Calculated properties

orthorhombic cesium copper iodide Cs3Cu2I5 in Pnma by RPBE (remark: it relaxed far from the starting structure) → formation energy -1.02 eV per atom
rhombohedral perovskite CsGeBr3 by RPBE (remark: it relaxed far from the starting structure) → volume 50.2 A^3/atom